Simulation summary

Q: What does DFT (r2SCAN) give for Ba4Be4Si19 (space group R3c)?
A: The D_calc is 3.45 g cm⁻³, the E_hull (compound itself excluded from the hull) is 16 meV/atom and the cohesive energy per atom is 4.35 eV atom⁻¹.

Task: estimate the r²SCAN+rVV10 result for In2W2O5 (space group P2_1/c).
Answer: formation enthalpy -1.75 eV atom⁻¹

Q: What does DFT (r2SCAN) give for Ba3BiSnO4 (space group P4/nmm)?
A: The largest atom-resolved magnetic moment is 0.23 Bohr magnetons, the magnetisation μ_0M is 0.02 T, the modulus of the electron spin polarization P(E_F) is 37 % and the E(lowest non-FM order) − E(FM) is 14 meV per magnetic atom.

Task: estimate the DFT (r2SCAN) result for Co3MnO8 (space group P-3m1).
Answer: total magnetic moment per atom 0.00 μ_B/atom

Task: estimate the DFT (r2SCAN) result for LaCr3Sn (space group P2_1/m).
Answer: formation enthalpy -0.26 eV atom⁻¹

Task: estimate the DFT (r2SCAN) result for Sr3GaO2 (space group Pmmn).
Answer: volume 21.3 Å^3/atom

Task: estimate the DFT (r2SCAN) result for Ti5VCrBi (space group P4/mmm).
Answer: formation enthalpy 0.02 eV atom⁻¹

Q: What does r²SCAN+rVV10 give for Ni2ZrS4 (space group P4_122)?
A: The D_calc is 4.46 g cm⁻³, the E_hull (compound itself excluded from the hull) is 89 meV/atom, the cohesive energy per atom is 4.98 eV atom⁻¹ and the density of states at the Fermi level is 0.25 per eV per atom.

Task: estimate the DFT (PBEsol) result for ordered Ti3Cr3Ge1.5Si0.5Sb (space group P-6).
Answer: largest atom-resolved magnetic moment 0.91 Bohr magnetons, magnetisation μ_0M 0.22 T, modulus of the electron spin polarization P(E_F) 63 % and E(lowest non-FM order) − E(FM) 14 meV per magnetic atom

Task: estimate the r²SCAN+rVV10 result for IrTa2O7 (space group P2_1/c).
Answer: formation enthalpy -2.47 eV atom⁻¹

Q: What does DFT (r2SCAN) give for CaLaNi10 (space group P6/mmm)?
A: The total magnetic moment per atom is 0.37 μ_B/atom.

Task: estimate the DFT (r2SCAN) result for AcPtBi (space group P6_3/mmc).
Answer: formation enthalpy -1.07 eV atom⁻¹

Task: estimate the DFT (r2SCAN) result for Ru2O3 (space group R-3c).
Answer: elastic shear modulus 60.1 GPa and Young's modulus of elasticity 168 GPa

Q: What does r²SCAN+rVV10 give for Sc3BSe6 (space group P-3)?
A: The volume is 23.3 Å^3/atom.

Q: What does r²SCAN+rVV10 give for Bi2IrO7 (space group P21/c)?
A: The D_calc is 9.03 g cm⁻³, the E_hull (compound itself excluded from the hull) is 57 meV/atom, the cohesive energy per atom is 4.23 eV atom⁻¹ and the density of states at the Fermi level is 0.30 per eV per atom.

Q: What does DFT (r2SCAN) give for the (321) surface of Co2Be (space group I4/mcm)?
A: The specific surface energy is 2.67 J/m².

Task: estimate the DFT (PBEsol) result for LuVGe (space group I4/mmm).
Answer: volume 17.8 Å^3/atom

Task: estimate the DFT (r2SCAN) result for BeSiN2 (space group P-4m2).
Answer: total magnetic moment per atom 0.00 μ_B/atom

Q: What does DFT (r2SCAN) give for Cr6Pt (space group P4/mmm)?
A: The D_calc is 8.96 g cm⁻³, the E_hull (compound itself excluded from the hull) is 51 meV/atom, the cohesive energy per atom is 3.89 eV atom⁻¹ and the density of states at the Fermi level is 0.35 per eV per atom.

Q: What does PBEsol+DMFT at 600 K give for ZnNiRuO4 (space group Imm2)?
A: The magnetic-ion share of the DOS at whichever edge of that gap has the smaller share is 0.00 %.

In the lab, AlP (F-43m) shows a formation enthalpy of -166.5 kJ/mol (single crystal, 298 K).
Q: What does r²SCAN+rVV10 give for AlP (space group P4_2/mnm)?
A: The formation enthalpy is -0.65 eV atom⁻¹.

Task: estimate the r²SCAN+rVV10 result for PdCrSe3 (space group P2/m).
Answer: D_calc 6.40 g cm⁻³, E_hull (compound itself excluded from the hull) 92 meV/atom, cohesive energy per atom 3.76 eV atom⁻¹ and density of states at the Fermi level 0.17 per eV per atom

Task: estimate the DFT (r2SCAN) result for Co2In2Si3 (space group P3) (remark: the magnetic order is undecided).
Answer: largest atom-resolved magnetic moment 0.81 Bohr magnetons, magnetisation μ_0M 0.04 T, modulus of the electron spin polarization P(E_F) 3 % and E(lowest non-FM order) − E(FM) 0.0 meV per magnetic atom

Q: What does r²SCAN+rVV10 give for Au2SnMoS6 (space group P1)?
A: The total magnetic moment per atom is 0.00 μ_B/atom.